DFT results

Task: estimate the GGA-PBEsol result for an interstitial Sb atom in θ-Al$_2$O$_3$ in C2/m (ground-state configuration along the migration path) (remark: not checked against measurements).
Answer: lowest principal value of the elastic dipole tensor for q = -1, E$_F$ = E$_{VBM}$ (positive = expansive) 19.1 eV, intermediate principal value of the elastic dipole tensor (positive = expansive) for charge state -1, Fermi level at the VBM 29.6 eV and highest elastic dipole principal value for the defect with charge -1, Fermi level at the top of the valence band (expansion positive) 61.0 eV

Q: What does HSE give for Pb replacing Zr in monoclinic ZrO$_2$ in P2$_1$/c (charge -1, spin 1/2, about C1 symmetry, nucleus: Zr with 7 O at 2.00 to 2.28 Å, 3.95 Å from the atom with the most spin) (remark: this charge is never the stable one; the isotropic part is numerically unsure by about 3 MHz; the isotropic part lacks core polarization)?
A: The smallest-magnitude principal value of the ⁹¹Zr hyperfine tensor is -2.55 MHz, the ⁹¹Zr principal hyperfine coupling constant of intermediate magnitude is -3.11 MHz and the largest-magnitude principal value of the ⁹¹Zr hyperfine tensor is -6.07 MHz.